[PET-OMat-S+D3(BJ) (machine-learned potential)] rhombohedral Au3La3AsP2H3 [R3, no. 146]: formation enthalpy = -0.85 eV atom⁻¹
[SCAN+rVV10] NbW2SSe5 [Cm] (remark: doubtful: it includes the strain energy of another functional's geometry): formation enthalpy = -0.71 eV atom⁻¹
[PBEsol] orthorhombic Zn2AgPd8 [Immm, no. 71]: formation enthalpy = -0.17 eV atom⁻¹
[PET-OMat-S (machine-learned potential)] CuZn3Ga [Cmcm]: formation enthalpy = -0.02 eV atom⁻¹